gaseous RuCl2(NH2)⁻, triplet, anion of: amidodichlororuthenium by r2SCAN-D4//ωB97X-D3(BJ) (remark: the singlet is spin-contaminated, so the true gap is probably about twice this) -> singlet–triplet splitting ΔEST (singlet minus triplet, no ZPE) 0.28 eV
amorphous SiO2 film surface with an areal OH density of 4.1/nm², tetraisopropoxohafnium adsorbed on a full inhibitor layer of acetic acid (bound by AcOH + OH* → C2H3O2* + H2O; 3.4 per nm²), supercell area of 1.45 nm² by r2SCAN+rVV10 (remark: one patch of a glass that a learned potential made; the slab has a lower form) -> d(Hf_ads–O_surf), shortest 2.35 Å, shortest hafnium–oxygen distance, from the molecule to an inhibitor 2.30 Å, d(O_ads–Si_surf), shortest 1.80 Å, h(Hf) of the precursor above the uppermost heavy atom of the unperturbed layer -0.7 Å, total Bader charge of the adsorbed molecule 0.00 e
reaction in which Br2 in water oxidizes the gallium–phosphorus bond of the GaP model cluster Ga(OH)2(H2O)-PH2, reactants plus 3 explicit H2O, etchant conc. 1 M, multistep oxidative route by ωB97M-V/C-PCM//B3LYP-D4 (remark: this method missed its lab check; rough, as its top isn't a saddle; the metal has fewer neighbors than in many solids, so may react far more easily than its film; the metal may hold too few waters; ωB97M-V's barriers on metals are below measured ones) -> Δ‡G at 25 °C (greatest increase from the reactants or any preceding local minimum) 11.9 kJ mol⁻¹, per-bond log10 TST rate (rate in s⁻¹) for 1 M etchant at T = 25 °C 10.7
GeS2 with an amorphous structure, reaction Ge-S + H2O → Ge-OH + H-S of one molecule with one Ge-S bond, reactant geometry with the molecule by one typical bond, r(Ge–S) = 2.22 Å, θ(Ge–S–Ge) = 100°, CN(attacked Ge) = 4 S, CN(leaving S) = 2 Ge by r2SCAN+rVV10 (remark: a learned potential made the glass) -> net Bader charge of the germanium atom under attack 1.39 e, QTAIM charge of the leaving S atom -0.71 e, AIM charge on the oxygen atom from the reactant molecule -1.26 e, net atomic charge of the transferred H from Bader analysis 0.60 e
CoAl [Pm-3m, cubic], free-standing [111] nanowire (d = 0.42 nm), modeled as a periodic Al3Co3 cell of 6 atoms by DFT (PBEsol) (remark: this method missed its lab check on elements' work functions) -> work function 4.27 eV
hydrogen-passivated Si(100)-2×1 surface with a single H on every dimer atom, F atom (in F2S; bonded to S; one of 2 alike) of reacted SF4 (split into F2S (on Si) and 2 × F (on Si)), coverage 0.85 × 10¹⁴ cm⁻² by PBEsol ΔSCF on r2SCAN+rVV10 geometries (remark: not checked against measurements; other products may be lower) -> F 1s core-electron binding energy (CEBE) shift referenced to the mean CEBE of the inequivalent F atoms attached to S in an isolated SF4 molecule -4.59 eV
WN [Pm-3m], interstitial Al by optB86b-vdW on r2SCAN geometries (remark: not checked against measurements) -> E_sol(Al) vs. bulk Al -1.65 eV
two-atom system of uncharged Cr and Bi in free space, lowest state found, referenced to the free atoms by scalar-relativistic CCSD(T) (remark: not checked against measurements; lacks spin-orbit coupling, which matters here; less sure, as one determinant describes the pair poorly) -> interatomic potential at 1.2 Å 90.17 eV